First-principles data

Task: estimate the r²SCAN+U+rVV10 result for CeNiCl6 (P-31m).
Answer: nickel electric field gradient (Vzz) -0.29 ×10²¹ V/m², EFG asymmetry parameter η at the Ni site 0.00, Ni quadrupolar coupling magnitude 1.13 MHz, maximum nickel nuclear quadrupole resonance (NQR) frequency 0.565 MHz, chlorine electric field gradient (Vzz) -7.59 ×10²¹ V/m² and EFG asymmetry parameter η at the Cl site 0.96

Task: estimate the r²SCAN+rVV10 result for TlErSe2 (R-3m).
Answer: thallium electric field gradient (Vzz) -6.66 ×10²¹ V/m², EFG asymmetry parameter η at the Tl site 0.00, selenium electric field gradient (Vzz) 2.67 ×10²¹ V/m² and EFG asymmetry parameter η at the Se site 0.00